Calculated properties

hydroxylated (-111) surface of monoclinic HfO2 with 2.3 terminal and 2.3 bridging OH groups per nm², surface O atom (bonded to 3 Hf, and to Si of the adsorbate; 1.4 Å below the adsorbate-free surface's top heavy atom) beside the adsorbed product of the step O-SiH2(NHtBu)* + H2O → O-SiH2(OH)* + tBuNH2 (earlier: SiH2(NHtBu)2 binds at O-H and loses NHtBu as tBuNH2), coverage = 0.76/nm2 by r2SCAN+rVV10 (remark: the product may have lower forms) -> length of the shortest oxygen–hafnium bond 2.19 Å, maximum O–Hf bond length 2.38 Å, d(O–Si_ads) 1.76 Å